Computed values

Formula & System & Functional & Remark & Result \\
\hline
(101)-oriented alpha-cristobalite SiO₂ with a silanol number of 4.9 OH/nm2 (all single silanols) & reaction O-H* + SnI4 → O-SnI3* + HI (first ligand exchange), 1.63 nm² cell & transition-state theory on rev-vdW-DF2//r2SCAN+rVV10 & r2SCAN+rVV10 missed its lab check on barriers & log10 of the rate of crossing the barrier in s⁻¹ (from the gas at 1 Torr, per free site, 100 °C) -7.1; log10 of the rate of crossing the barrier in s⁻¹ (from the gas at 1 Torr, per free site, 200 °C) -5.9; log10 of the rate of crossing the barrier in s⁻¹ (from the gas at 1 Torr, per free site, 300 °C) -5.1; log10 of the rate of crossing the barrier in s⁻¹ (from the gas at 1 Torr, per free site, 400 °C) -4.5; log10 of the rate constant of crossing the barrier in s⁻¹ (from the adsorbed state, 100 °C) -2.3; log10 of the rate constant of crossing the barrier in s⁻¹ (from the adsorbed state, 200 °C) 0.6 \\
Si(111), with one Br on each top Si atom & etch step (*Si)3SiBr + MeOH(g) → (*Si)3Si(OCH3) + HBr(g) (MeOH replacing Br), 1.15 nm² cell & transition-state theory on rev-vdW-DF2//r2SCAN+rVV10 & r2SCAN+rVV10 missed its lab check on barriers & log10 of the rate of crossing the barrier in s⁻¹ (from the gas at 1 Torr, per free site, 25 °C) -38.1; log10 of the rate of crossing the barrier in s⁻¹ (from the gas at 1 Torr, per free site, 250 °C) -21.9; log10 of the rate of crossing the barrier in s⁻¹ (from the gas at 1 Torr, per free site, 600 °C) -13.1; log10 of the rate constant of crossing the barrier in s⁻¹ (from the adsorbed state, 25 °C) -31.6; log10 of the rate constant of crossing the barrier in s⁻¹ (from the adsorbed state, 250 °C) -14.2 \\
(111)-oriented germanium in which every top surface atom carries one H atom & etch step (*Ge)2Ge(OH)2 + H2O(g) → (*Ge)Ge(OH)3 + *GeH (H2O breaking the Ge-Ge back bond; once the site has reacted with 1 H2O), 1.25 nm² cell & transition-state theory on RPBE//r2SCAN+rVV10 & r2SCAN+rVV10 missed its lab check on barriers & log10 of the rate of crossing the barrier in s⁻¹ (from the gas at 1 Torr, per free site, 25 °C) -21.7; log10 of the rate of crossing the barrier in s⁻¹ (from the gas at 1 Torr, per free site, 250 °C) -11.5; log10 of the rate of crossing the barrier in s⁻¹ (from the gas at 1 Torr, per free site, 600 °C) -6.0; log10 of the rate constant of crossing the barrier in s⁻¹ (from the adsorbed state, 25 °C) -14.1 \\